We ran r²SCAN+rVV10 on one Ni atom on suspended single-layer h-BN with a 21.8° tilt GB made of 5-7 rings, B-B bonded (where it lands from below) (remark: this method missed its lab check) and found that its height relative to the layer mid-plane (negative below) is -1.34 Å. When one Ta atom on free-standing monolayer GaSe with one Se vacancy in the upper face (at the transition state for passing through) is calculated with r²SCAN+rVV10, the height relative to the layer mid-plane (negative below) is 2.25 Å, the Bader charge of Ta is 1.19 e, the Hirshfeld magnetic moment of Ta is 0.32 μB, the total magnetisation is 1 μB, the r_min(Ta–Se) is 2.38 Å and the r_min(Ta–Ga) is 2.55 Å.